First-principles data

AlIn3N2PAs (Pm)
functional: LDA
remark: doubtful: it includes the strain energy of another functional's geometry
energy of mixing from In4N2PAs and Al4N2PAs in the Pmm2 structure: 17.59 meV/atom

ScPtAg (I4mm)
functional: GGA-PBEsol
resistivity times mean free path, ρλ (mean over directions): 12.79 10⁻¹⁶ Ω m²
resistivity times mean free path, ρλ (in the basal plane): 14.02 10⁻¹⁶ Ω m²
resistivity times mean free path, ρλ (along c): 10.90 10⁻¹⁶ Ω m²
Poisson's ratio (Hill average): 0.365

CaCu4In (F-43m), uniaxially strained by +1.5% along [001]
functional: HSE03
density of states within about 0.2 eV of the Fermi level: 0.413 states/eV per atom
energy relative to the unstrained cell: 0.961 meV/atom
uniaxial stress, positive in tension: 1.249 GPa

CaBiN (Pmmn)
functional: GGA-PBEsol
density: 6.896 g/cm³
mean distance to the nearest neighbour: 2.241 Å
lattice constant a: 4.697 Å
lattice constant b: 4.774 Å
lattice constant c: 5.650 Å
mean distance from the Bi site to its first shell of neighbours: 2.155 Å

Nb4Mo3Ir (Pmmm)
functional: GGA-PBEsol
elastic Debye temperature: 387.4 K

MnAlSi (I4mm)
functional: HISS
lowest optical phonon at the zone centre (negative if imaginary): 324.8 cm⁻¹

Ba4FeCuO6 (C2/m)
functional: GGA-PBEsol
bulk modulus: 82 GPa

ZnIn2SiP4 (I-42m)
functional: r2SCAN+SOC
formation energy: -0.36 eV/atom

IrPt (Pmma)
functional: MACE-MPA-0 (machine-learned potential)
remark: without LO-TO splitting
highest zone-center phonon: 166 cm-1

NiAlSb (F-43m)
functional: HSE
volume: 17.1 Å³/atom

Hf2SnSb3 (P-4m2)
functional: PET-OMat-S (machine-learned potential)
elastic constant C44: 41.49 GPa
Poisson's ratio (Hill average): 0.275
longitudinal speed of sound in a polycrystal: 3.855 km/s
transverse speed of sound in a polycrystal: 2.147 km/s
elastic Debye temperature: 246.0 K

CsKSe (R-3m)
functional: r²SCAN
static dielectric constant: 6.2